{"formula": "interstitial Co in organosilicate glass (SiCOH) where methyl groups number one-third of the Si atoms", "case": "charge 0, mean over cells", "xc": "r2SCAN", "remark": "not checked against measurements; the glass is a bond-switching model; an electronic state is unsure", "overall barrier to travel 10 Å from the most stable position [eV]": 1.38}
{"formula": "interstitial Fe in organosilicate glass (SiCOH) with a CH3/Si ratio of 2/3", "case": "charge +1, mean over cells", "xc": "r2SCAN", "remark": "not checked against measurements; the glass is a bond-switching model", "overall barrier to travel 10 Å from the most stable position [eV]": 0.80}
{"formula": "an extra Co atom in amorphous HfAl2O5", "case": "charge +2, mean over cells", "xc": "DD-PBE0 on r2SCAN geometries", "remark": "not checked against measurements; a learned potential made the glass; a lower path may be missing", "overall barrier to travel 10 Å from the most stable position [eV]": 2.15}
{"formula": "Co interstitial in hydrogenated amorphous silicon carbonitride (a-SiCN:H, 21 at.% H)", "case": "charge 0, mean over cells", "xc": "r2SCAN+rVV10 on r2SCAN geometries", "remark": "not checked against measurements; the glass is a bond-switching model; the guest binds to a flaw of the glass in some cells; charge or spin leaves the guest in some cells; an electronic state is unsure", "overall barrier to travel 10 Å from the most stable position [eV]": 2.52}
{"formula": "single Tl impurity atom in fluorosilicate glass (FSG) (SiOF) with 7% F", "case": "charge +1, mean over cells", "xc": "HSE06 on r2SCAN geometries", "remark": "not checked against measurements; the glass is a bond-switching model", "overall barrier to travel 10 Å from the most stable position [eV]": 1.24}